Crystal & Symmetry & System & Theory & Remark & Result \\
\hline
GdPtP & - & (11-20) film, about 10 Å thick, with Y for the outermost Gd & GGA-PBEsol & - & electronic density of states near the Fermi level (within about 0.2 eV) 0.375 states/eV per atom; spin polarization around the Fermi energy -3.55 %; highest spin moment of any atom 6.782 Bohr magnetons \\
Ta2NbWC4(110) surface & P4mm & 11.1 Å film & HSEsol & - & electronic density of states near the Fermi level (within about 0.2 eV) 0.338 states/eV per atom \\
Co4Ni3 & Immm & - & vdW-DF-cx & - & electronic density of states near the Fermi level (within about 0.2 eV) 1.090 states/eV per atom; spin polarization around the Fermi energy -71.53 %; highest spin moment of any atom 1.629 Bohr magnetons \\
Ru2CoNi2Al5(110) surface & P4mm & 8.3 Å film & HSEsol & - & electronic density of states near the Fermi level (within about 0.2 eV) 0.283 states/eV per atom \\
half-Heusler DyPtSb & - & - & WC & - & electronic density of states near the Fermi level (within about 0.2 eV) 2.628 states/eV per atom; Fermi-surface average of vF 0.296 10⁵ m/s; spin polarization around the Fermi energy -95.99 %; highest spin moment of any atom 5.058 Bohr magnetons \\
Pt2PdB(100) surface & Cmcm & 8.4 Å film & vdW-DF2 & - & electronic density of states near the Fermi level (within about 0.2 eV) 0.543 states/eV per atom \\
TaNbWMo(110) surface & P4mm & 6.8 Å film & TM & - & electronic density of states near the Fermi level (within about 0.2 eV) 1.053 states/eV per atom \\
Ta6Ru5Rh & - & (100) film, about 12 Å thick ({110} on the underlying tetragonal axes), with Mn for the outermost Ru & r²SCAN & - & electronic density of states near the Fermi level (within about 0.2 eV) 0.889 states/eV per atom; spin polarization around the Fermi energy -17.82 %; highest spin moment of any atom 3.718 Bohr magnetons \\
TaPt4(110) surface & I4/m & 13.3 Å film & r²SCAN & - & electronic density of states near the Fermi level (within about 0.2 eV) 0.916 states/eV per atom \\
L21 ScPd2In(110) surface & - & 4.6 Å film & r²SCAN & - & electronic density of states near the Fermi level (within about 0.2 eV) 0.516 states/eV per atom \\
Au3Ge2 & P-1 & - & r²SCAN & - & electronic density of states near the Fermi level (within about 0.2 eV) 0.326 states/eV per atom \\
ReB2-type RuB2 & P63/mmc & (10-10) surface, 10.0 Å film & WC & doubtful & electronic density of states near the Fermi level (within about 0.2 eV) 0.375 states/eV per atom \\